CaW₂O₆ [P1, no. 1] | r²SCAN+U | elastic constant (C11) 243 GPa | elastic constant (C12) 154 GPa | elastic constant (C13) 68.2 GPa | elastic constant (C22) 274 GPa | elastic constant (C23) 70.6 GPa | elastic constant (C33) 370 GPa
magnesium metavanadate [Amm2, no. 38] | r2SCAN meta-GGA | elastic constant (C44) 8.9 GPa | elastic constant (C55) 5.8 GPa | elastic constant (C66) 21.4 GPa
ZrTiAuN [Cmcm, no. 63] | r2SCAN meta-GGA | elastic constant (C11) 324 GPa | elastic constant (C12) 96.3 GPa | elastic constant (C13) 141 GPa | elastic constant (C22) 258 GPa | elastic constant (C23) 168 GPa | elastic constant (C33) 310 GPa
Ba₆TeSe₅ [C2/m, no. 12] | r²SCAN+rVV10 | elastic constant (C44) 31.3 GPa | elastic constant (C55) 31.5 GPa | elastic constant (C66) 23.2 GPa | elastic constant (C15) -11.5 GPa | elastic constant (C25) 11.5 GPa | elastic constant (C35) -0.1 GPa
silver difluoride [Pbcn, no. 60] | r²SCAN+rVV10 | elastic constant (C11) 65.2 GPa | elastic constant (C12) 31.1 GPa | elastic constant (C13) 34.3 GPa | elastic constant (C22) 38.2 GPa | elastic constant (C23) 38.4 GPa | elastic constant (C33) 124 GPa
Pd₃Pt₃Cu₂ [Pmmm, no. 47] | r2SCAN meta-GGA | elastic constant (C44) 85.2 GPa | elastic constant (C55) 100 GPa | elastic constant (C66) 76.6 GPa
dilead molybdate [C2/m, no. 12] | r2SCAN meta-GGA | elastic constant (C44) 7.0 GPa | elastic constant (C55) 21.3 GPa | elastic constant (C66) 13.4 GPa | elastic constant (C15) 3.4 GPa | elastic constant (C25) 4.6 GPa | elastic constant (C35) -15.9 GPa
FeOF₃ [P1̄, no. 2] | r²SCAN+U+rVV10 | elastic constant (C44) 2.7 GPa | elastic constant (C55) 7.5 GPa | elastic constant (C66) 22.6 GPa | elastic constant (C14) -0.9 GPa | elastic constant (C15) 0.0 GPa | elastic constant (C16) 0.0 GPa